First-principles data

compound & space group & method & remark & result & measured \\
\hline
LaMoN2H & No. 123 & r2SCAN & - & net magnetization 0.00 Bohr magnetons per atom & - \\
TiSi2O6 & No. 15 & r2SCANh & - & V/N 13.9 Å³ per atom & - \\
Ba2La3Sb3As & P63/mcm & r2SCAN & - & V/N 34.6 Å³ per atom & - \\
Y3Np2Au2In4 & Pbam & PBEsol & - & V/N 23.5 Å³ per atom & - \\
ScHfNiC3 & P4/nmm & r2SCAN & - & formation energy per atom -0.60 eV atom⁻¹ & - \\
Pd6PtAl & No. 225 & PBE & - & V/N 15.1 Å³ per atom & - \\
zinc hexafluorozirconate (ZnZrF6) & No. 148 & r2SCAN & - & V/N 14.7 Å³ per atom & - \\
double perovskite Cs2NaYBr6 & - & r2SCAN & - & net magnetization 0.00 Bohr magnetons per atom & - \\
CsCu2Cl3 & Cmcm & r2SCAN+rVV10 & - & formation energy per atom -1.21 eV atom⁻¹ & - \\
Li4FeSb2 & P-4m2 & r2SCAN & - & formation energy per atom -0.41 eV atom⁻¹ & - \\
Rb2MoO3(SeO3) & No. 62 & r2SCAN+U & - & formation energy per atom -1.82 eV atom⁻¹ & - \\
Zn3PCl3 & No. 6 & r2SCAN+rVV10 & - & formation energy per atom -1.00 eV atom⁻¹ & - \\
Cs2Co3Nb3Te12 & No. 1 & a learned potential, which relaxed it where DFT didn't & - & MLIP-relaxed volume 32.45 Å³ per atom; formation energy (MLIP relaxation, no DFT) -0.519 eV atom⁻¹; MLIP E_hull (MLIP-relaxed structure) 47 meV per atom & - \\
LiSr2PdH6 & No. 225 & r2SCAN & - & V/N 11.4 Å³ per atom & - \\
Li4Ni3Fe4O11 & No. 107 & r2SCAN+U & - & V/N 8.8 Å³ per atom & - \\
TbScS3 & Cmcm & r2SCAN & - & formation energy per atom -2.32 eV atom⁻¹ & - \\
Cs2FeF4 & No. 139 & r2SCAN+U & - & formation energy per atom -2.83 eV atom⁻¹ & - \\
KCuTe & P4/nmm & r2SCAN & - & crystallographic density Dx 4.69 g/cm3; energy relative to the most stable decomposition products 80 meV per atom; atomisation energy per atom 2.96 eV atom⁻¹ & - \\
NbAu2 & No. 191 & PBE & - & bulk modulus B0 180 GPa & - \\
Sc2RuGe2 & No. 12 & r2SCAN & - & V/N 18.0 Å³ per atom & - \\
La11Hg3N5 & No. 38 & r2SCAN & - & formation energy per atom -1.00 eV atom⁻¹ & - \\
V2O5 & Pnma & r2SCAN+rVV10 & - & bulk modulus B0 53 GPa & V2O5 (Pmmn): bulk modulus = 50 GPa \\
Rb2OsO4 & No. 139 & r2SCAN & - & shear modulus 36 GPa; elastic modulus (E) 94 GPa & - \\
K2Co4As2Cl & No. 65 & r2SCAN+rVV10 & the magnetic order is undecided & net magnetization 0.63 Bohr magnetons per atom & - \\
CrTiV3N5 & No. 38 & PBE & - & formation energy per atom -1.09 eV atom⁻¹ & - \\
CsRbAg2H4 & No. 82 & r2SCAN & - & net magnetization 0.00 Bohr magnetons per atom & - \\
PtCd3Zn & Cmme & r2SCAN & - & net magnetization 0.00 Bohr magnetons per atom & - \\
BaPtSc2O5 & No. 127 & HSE06 & - & computed electronic band gap 3.85 eV & - \\
ferric chloride (FeCl3) & No. 190 & r2SCAN+rVV10 & - & formation energy per atom -1.11 eV atom⁻¹ & FeCl3 (R-3): formation enthalpy = -399.49 kJ/mol (298.15 K) \\
V12Cr & I4/m & PBE & - & V/N 13.3 Å³ per atom & - \\
Sc2(SO3)(SO4)2 & Cc & r2SCAN & - & formation energy per atom -2.21 eV atom⁻¹ & - \\
Co8P & No. 139 & a learned potential & - & energy difference E(lowest other structure found) − E(crystal) with both relaxed by an ML potential instead of DFT -43 meV per atom & - \\